First-principles data

Task: estimate the HSE06 result for Ba on Hf's site next to W on Hf's site in monoclinic HfO2 in P21/c (charge -1, spin 1/2, about C1 symmetry, nucleus: W with 6 O at 1.76 to 2.11 Å, part of the defect and with the most spin) (remark: transition-metal guests' couplings missed their lab check; much of the isotropic part may be the PAW potential's error; the PAW potential made test molecules' isotropic parts too large; the orbital term is left out, and may be large; the isotropic part lacks core polarization; in a test radical the isotropic part was over 25% off the all-electron value).
Answer: A$_{iso}$(¹⁸³W) -180 MHz

Task: estimate the DD-PBE0 on HSE06 geometries result for La on Zr's site next to W on Hf's site in HfZrO4 in Pc (polar orthorhombic phase, Hf and Zr in alternate (001) planes, charge -3, spin 1, about C1 symmetry, nucleus: W with 6 O at 2.07 to 2.29 Å and 1 Zr at 2.85 Å, part of the defect and with the most spin) (remark: transition-metal guests' couplings missed their lab check; much of the isotropic part may be the PAW potential's error; the PAW potential made test molecules' isotropic parts too large; the orbital term is left out, and may be large; the isotropic part lacks core polarization).
Answer: A$_{iso}$(¹⁸³W) -161 MHz

Task: estimate the HSE06 result for W on Al's site in wurtzite AlN in P63mc (charge +2, spin 1/2, about Cs symmetry, nucleus: W with 4 N at 1.90 to 1.96 Å, part of the defect and with the most spin) (remark: transition-metal guests' couplings missed their lab check; much of the isotropic part may be the PAW potential's error; the PAW potential made test molecules' isotropic parts too large; the orbital term is left out, and may be large; the isotropic part lacks core polarization; in a test radical the isotropic part was over 25% off the all-electron value).
Answer: A$_{iso}$(¹⁸³W) -132 MHz

Q: What does HSE06 give for a defect pair of a W atom occupying an In lattice site and an In-site vacancy in IGZO in P2/m, monoclinic (Ga and Zn ordered in rows, charge -1, spin 1/2, on the In site with 6 O at a mean 2.19 Å and the In site with 6 O at a mean 2.19 Å, about C1 symmetry, nucleus: W with 6 O at 1.81 to 2.16 Å, part of the defect and with the most spin) (remark: transition-metal guests' couplings missed their lab check; sensitive to the k-mesh; much of the isotropic part may be the PAW potential's error; the PAW potential made test molecules' isotropic parts too large; the orbital term is left out, and may be large; the isotropic part lacks core polarization; in a test radical the isotropic part was over 25% off the all-electron value)?
A: The A$_{iso}$(¹⁸³W) is -133 MHz.